Compound & Symmetry & Case & Theory & Remark & Result \\
\hline
Ag2Cu3In & P3m1 & Zn substituting for Ag (site 3 of 4), 1 in 16 & r²SCAN & doubtful: it relaxed to a cell whose proportions differ from the given one's by over 8% & DOS within ~0.4 eV of EF 0.297 states/eV per atom \\
trigonal BaAlP2O8 & P-3m1 & neutral phosphorus vacancy (V_P), 36-atom host supercell & PBEsol & doubtful: the cell isn't fully relaxed & DOS within ~0.4 eV of EF 0.483 states/eV per atom \\
monoclinic Ti2VC2 (titanium vanadium carbide) & C2/m & (001)-oriented surface, 5.5 Å thick film & PBEsol & - & surface formation energy 2.74 J/m^2 \\
orthorhombic Yb2Co3NiSi4 (ytterbium cobalt nickel silicide) & C222 & - & PBEsol & - & density ρ 8.175 g/cm3; average nearest-neighbor distance 2.382 Å; unit cell dimension a 5.385 Å; cell length b 9.724 Å; c 5.383 Å; mean bond length at the Ni site for 4-fold coordination 2.268 Å \\
orthorhombic Cd3ZnSe3Te & Pmm2 & neutral cadmium vacancy (V_Cd) (site 3 of 3), 32-atom host supercell & r²SCAN & doubtful: the moment doesn't fit the electron count, so bands are partly filled on this k-mesh & total spin magnetic moment of the cell 0.586 Bohr magnetons; highest spin moment of any atom 0.056 Bohr magnetons \\
monoclinic PtSSe & C2/m & free-standing 2D crystal, 4-layer stack & rVV10 & - & VBM depth below vacuum 5.34 eV \\
Mg2SeI2 & R-3m & sheet, 1 layer & optB88-vdW & - & electron effective mass 0.32 m0 \\
trigonal Ag-Al compound Ag5Al(11-20) slab & P-3m1 & 8.7 Å thick film & PBEsol & doubtful & DOS within ~0.2 eV of EF 0.372 states/eV per atom \\